Calculated properties

According to PBE+D3(BJ), a neutral oxygen vacancy defect (site 3 of 3) in cadmium zinc oxide Cd5ZnO6 (P-3m1, No. 164) (36-site supercell) has a total magnetization of the cell of 0.092 μB and a maximum local spin moment of 0.016 μB.
At the HSE06@PBE level, ordered Ga0.625Al0.375N (Cm, No. 8) shows a calculated maximum gap around the Fermi energy of 4.023 eV and a calculated energy gap between occupied and unoccupied states of 4.023 eV.
In experiments on SnO2 (P42/mnm), the ionisation energy is 8.6 eV. According to HSE06@PBE, the (0001) surface of SnO2 (P3121) (8.3 Å film) has a valence band maximum below the vacuum level of 8.78 eV.
According to DFT (PBEsol), the magnesium cadmium zinc oxide Mg2CdZn2O5 (R3m, No. 160) has an E_f of -1.85 eV atom⁻¹.
According to r2SCAN meta-GGA, Co4HfZrSi2Ge2 (Amm2, No. 38) has a density of states within about 0.4 eV of the Fermi energy of 0.534 states/eV per atom.
At the DFT (PBE) level, the (11-20) surface of ordered Mg0.5Zn0.5O (R3m, No. 160) (film thickness 9.7 Å) shows an electron affinity (EA) of 3.58 eV.
At the optB86b-vdW level, intermetallic Mn2Fe2Co (C2/m, No. 12) shows a density of states within about 0.2 eV of the Fermi energy of 1.423 states/eV per atom, a near-EF spin polarization of 13.22 % and a maximum local spin moment of 2.146 μB.
At the DFT-LDA level, Sb4Se2STe3 (P1, No. 1) (remark: doubtful: it includes the strain energy of another functional's geometry) shows a ΔH_mix relative to Sb4S3Te3 (P1) and Sb4Se3Te3 (P1) of 0.520 meV per atom.
At the DFT (PBEsol) level, intermetallic AuCuSn2 (P-3m1, No. 164) (remark: without LO-TO splitting) shows a highest-frequency Γ mode without LO–TO splitting of 213 1/cm.
At the DFT (PBEsol) level, the (010) surface of Hf2ZrC3 (Immm) (6.9 Å film) shows a specific surface energy of 1.95 J m-2.
According to DFT (PBE), the (100) surface of Si2CGe (P-4m2, No. 115) (film thickness 8.7 Å) has a density of states within about 0.2 eV of the Fermi energy of 0.201 states/eV per atom.
According to DFT (PBE), fcc aluminium has a density of states within about 0.4 eV of the Fermi energy of 0.416 states/eV per atom.
According to rVV10, the (10-10) surface of NiAs-type VP (P63/mmc) (5.3 Å film) has a density of states within about 0.2 eV of the Fermi energy of 0.999 states/eV per atom.
Measurements on Sb2Se1.5Te1.5 (alloy) find an optical gap of 0.09 eV (optical properties). At the PBE+rVV10L level, Sb4Se3Te3 (P-1) shows a calculated maximum gap around the Fermi energy of 0.210 eV and a calculated energy gap between occupied and unoccupied states of 0.210 eV.
As measured, YZn (Pm-3m) has a = 3.577 Å (CsCl type, 298 K). According to DFT (PBE), CsCl-type YZn has a lattice parameter along the a axis of 3.575 Å, a mass per unit volume of 5.605 g cm⁻³, a mean nearest-neighbor separation of 3.096 Å and an avg. distance from Y to its 8 NNs of 3.096 Å.
According to mBJ, HfSn3Si2Ge2O16 (Pmm2) has an electron band mass of 0.32 mₑ.